Simulation summary

formula	symmetry	case	functional	remark	result
Cu3Se2	Cmm2, orthorhombic	-3.6% biaxial strain in the (001) plane	r2SCAN	-	density of states within about 0.2 eV of the Fermi level 0.761 states/eV per atom; energy relative to the unstrained cell 10.32 meV/atom; mean in-plane stress, positive in tension -2.552 GPa
HfZr3N4	Cmmm, orthorhombic	-	SevenNet-0 (machine-learned potential)	-	formation energy -1.73 eV/atom
LaZnPO	P4/nmm	-0.5% biaxial strain in the (100) plane	r2SCAN	-	hole mass (harmonic mean over directions) 0.434 m_e; energy relative to the unstrained cell 0.548 meV/atom; mean in-plane stress, positive in tension -0.867 GPa
Mn3Ni3Ge2	R-3m, rhombohedral	-	PBEsol	-	density of states within about 0.2 eV of the Fermi level 1.028 states/eV per atom; spin polarisation near the Fermi level 15.83 %; largest spin moment on one atom 1.960 μB
BaSiS2F2	Pmn21, orthorhombic	on the lattice of PbSiS2F2	LDA	-	theoretical smallest direct gap 2.689 eV
MgAl2S2Se2	I41md, tetragonal	-	SCAN	-	theoretical smallest direct gap 2.232 eV
Ge4SSe2Te	Pm, monoclinic	-	HSE06	-	theoretical band gap 1.10 eV
Si7Ge	P-43m, cubic	on the lattice of SnSi7	SevenNet-l3i5 (machine-learned potential)	-	bulk modulus 65 GPa
TiVO4	Cmmm, orthorhombic	+2.4% biaxial strain in the (100) plane	PBEsol	-	volume 10.4 Å³/atom
MgCdCo4O8	F-43m, cubic	-	PBEsol	doubtful: it includes the strain energy of another functional's geometry	formation energy -1.30 eV/atom
GeTiO3	Amm2	at 8 GPa	MACE-MPA-0 (machine-learned potential)	-	volume 11.7 Å³/atom
Ga3Al2Sb5	R3m, rhombohedral	-	r2SCAN	-	volume 29.1 Å³/atom
Co10NiCu	P3m1, trigonal	-	EAM (force field)	-	volume 11.2 Å³/atom
PdTe2	P-3m1, trigonal	at 6 GPa	r2SCAN	without LO-TO splitting	highest zone-center phonon 192 cm-1
CdHg4S5	I-4m2, tetragonal	-	PBEsol	-	lowest optical phonon at the zone centre (negative if imaginary) 24.53 cm⁻¹
MgGe2SnO5	P3m1, trigonal	-	SevenNet-l3i5 (machine-learned potential)	doubtful: it includes the strain energy of another functional's geometry	formation energy -1.35 eV/atom